{"formula": "Sb2OS2", "sg": "C2/m", "xc": "r²SCAN+rVV10", "remark": "has imaginary modes; without LO-TO splitting", "highest zone-center phonon [cm⁻¹]": 629}
{"formula": "NiRuSbO6", "sg": "P-31c", "case": "at 600 K", "xc": "r²SCAN+U", "median free path (heat carriers) [nm]": 24, "median speed (heat carriers) [km/s]": 3.3, "median lifetime (heat carriers) [ps]": 5.1}